Calculations on Rb5LiSbAs (space group R3m) with r2SCAN meta-GGA yield a calculated min. direct gap of 1.072 eV.